| Formula | Space group | System | Functional | Remark | Result |
|---|---|---|---|---|---|
| rhombohedral LaAlO3 | R-3c | vanadium on the Al site, charge +2, atom: O with 1 V at 1.87 Å, 1 Al at 1.98 Å and 4 La at 2.56 to 2.94 Å, 1.9 Å from the defect | r²SCAN ΔSCF | such values missed their lab check | core-level O 1s binding-energy shift (relative to the perfect crystal) 0.62 eV; initial-state part of the O 1s shift (relative to the perfect crystal) 1.27 eV; final-state (screening) part of the O 1s shift (relative to the perfect crystal) -0.65 eV |
| monoclinic Ga2O3 | - | Au_Ga center, octahedral Ga site, neutral charge state | DFT-r2SCAN | - | distance from Au to O (the nearest O) 2.00 Å; stretching force constant between Au and O (the nearest O) 14.5 eV/Å²; distance from Au to O (the 2nd nearest O) 2.02 Å; stretching force constant between Au and O (the 2nd nearest O) 13.6 eV/Å²; distance from Au to O (the 3rd nearest O) 2.02 Å; stretching force constant between Au and O (the 3rd nearest O) 12.5 eV/Å² |